First-principles data

PBEsol run on AsNbSe4, atomically thin sheet, cell parameters taken from AsNbS4 (remark: doubtful) finished: vacuum work function = 5.07 eV
HSE06 run on TiSnSSe3, atomically thin sheet, ε_xx = +2%, other strain components zero, x ∥ shortest lattice vector finished: vacuum work function = 6.14 eV